| Compound | System | Functional | Remark | Result |
|---|---|---|---|---|
| CoH(PF3)4* → Co(PF3)4* + H* on Al/Co-terminated CoAl(110) with 1.9 preadsorbed PF3 per nm² | cell cross-section 1.6 nm^2 | harmonic transition-state theory on RPBE//rev-vdW-DF2 | the program warned about an electronic state; may be too fast, as any rise to the separated fragments isn't counted | log10 of the reactive sticking coefficient at 300 °C, neglecting site blocking by the layer -14.3 |
| amorphous phase of In-Ga-Zn-O with 2:2:1 cation stoichiometry | Ga atom (bonded to 4 O; 3.57 Å from the defect) at interstitial H (charge +1; as a hydroxyl; nearest metals Ga at 2.3 Å, Zn at 2.5 Å, Zn at 2.9 Å, In at 3.0 Å and In at 3.1 Å) | HSE06 on r²SCAN geometries | such values missed their lab check; a learned potential made the glass | ⁷¹Ga C_Q -12.6 MHz |
| 4H-SiC | O interstitial next to a N atom occupying a C lattice site, 4H polytype, charge +1, on the C site with 4 Si at 1.88 to 1.90 Å, atom: N with 4 Si at 1.82 to 2.03 Å and 1 O at 2.25 Å, part of the defect | HSE06 ΔSCF on r²SCAN geometries | such values missed their lab check | ΔE_B(N 1s) relative to N_C (q = +1) -0.33 eV |
| the gas-phase dissociation Ir(O2CH)2⁺ → Ir(O2CH) + O2CH⁺ (rearranged) | - | ωB97M-V//ωB97X-D3(BJ) | not checked against measurements; a ground state's spin is unsure | dissociation energy D_0 3.77 eV |
| wurtzite AlN with Ca on 16.7% of the cation sites and Zr on 16.7% of the cation sites | stress-free, one quasi-random Al32Ca8Zr8N48 cell, single domain | DFT (PBEsol) | not checked against measurements | elastic stiffness C11 253 GPa; elastic stiffness C12 129 GPa; elastic stiffness C13 114 GPa; elastic stiffness C33 201 GPa; elastic stiffness C44 75 GPa |
| interstitial H in a non-crystalline In-Ga-Zn mixed oxide (In:Ga:Zn = 1:4:1 by moles of metal) | q = -1, hydroxyl, d(O–Zn) = 1.96 Å, d(O–Ga) = 2.12 Å, d(O–In) = 2.52 Å, d(H···O) = 2.34 Å to the next O | r2SCAN meta-GGA | a learned potential made the glass; this method's wavenumbers just missed their lab check | harmonic O-H stretching frequency 3772 cm-1; r(O–H) 0.961 Å; net Bader charge of H 0.53 e |
| NH2- and NH-covered beta-phase Si3N4(0001) (6.0 and 6.0 per nm², respectively) | Si atom (in C8H11O2Si; bonded to 2 O and C, and to N of the surface) of the adsorbed product of the step N-H* + SiPh(OMe)3 → N-SiPh(OMe)2* + MeOH, surface coverage 0.67 nm⁻² | r²SCAN on r²SCAN+rVV10 geometries | the product may have lower forms | ground-state Bader charge of Si 3.07 e; Q_Bader of Si (final state, incl. core-hole charge) 2.91 e; change in adsorbate Bader electron population from the ground state to the core-hole state (overestimates electron transfer) 0.31 |
| the aqueous cleavage of the Si-O bond of Si(OH)3-OSi(OH)3 (a cluster model of SiO2) by H3PO4 with H3O⁺ | 3 further explicit waters, etchant at 1 mol/L, its parts already together, associative path | ωB97M-V/SMD//B3LYP-D4 | this method missed its lab check | reactant-complex free energy at 25 °C, referenced to the free reactants 21.6 kJ mol⁻¹; ΔG‡(TS1) vs. separated reactants (Si–O formation + H transfer, 25 °C) 61.2 kJ mol⁻¹; relative Gibbs energy of the intermediate adduct (25 °C, separated reactants taken as zero) 30.2 kJ mol⁻¹; G(TS2) − ΣG(isolated reactants) for Si–O bond breaking with 2 H transfers at 25 °C 65.2 kJ mol⁻¹; Gibbs free energy change from the separated reactants to the product complex at 25 °C 28.4 kJ mol⁻¹ |
| gas-phase reaction AgCl(OH2) → AgCl + H2O | - | PBE0-D3(BJ) | - | reactant Ag-O distance to the leaving group 2.218 Å; total Mayer-Wiberg bond order to the leaving ligand 0.18; relaxed force constant of the bond that breaks 75 N/m; atoms-in-molecules (AIM) charge on the leaving ligand in the reactant 0.08 e; D_e to unrelaxed fragments 78 kJ mol⁻¹ |
| amorphous TiO2 with 4.1 OH per nm² | reaction O-[C5H13O2Si]* + MoCl5 → O-MoCl4* + [C5H13O2Si]Cl* at a full inhibitor layer of trimethoxy(propyl)silane (bound by Si(nPr)(OMe)3 + H* → SiC5H13O2* + CH4O; 2.0 per nm²), less one molecule per cell,, 1.46 nm² cell | HSE06-D3(BJ)//r²SCAN+rVV10 | not checked against measurements; one patch of a glass that a learned potential made | reaction energy to the adsorbed products, relative to the separated reactants -1.50 eV |
| amorphous In-Ga oxide (In:Ga = 3:1) | O atom (bonded to 4 In; 3.49 Å from the defect) at an O vacancy (charge 0; the missing O was bonded to 3 In and 1 Ga; nearest metals Ga at 1.6 Å, In at 1.9 Å, In at 2.4 Å, In at 2.5 Å and In at 3.7 Å) | r2SCAN meta-GGA | such values missed their lab check; a learned potential made the glass | ¹⁷O NMR quadrupolar coupling parameter C_Q 1.69 MHz; η_Q 0.87 |
| the gas-phase abstraction SiH4 + H → SiH3 + H2 | - | CCSD(T)//ωB97X-D3(BJ) | the same calculation in ωB97M-V missed its lab check on activation energies | H(TS) − H(separated reactants) at 298 K on the doublet (S = 1/2) surface 15.7 kJ mol⁻¹ |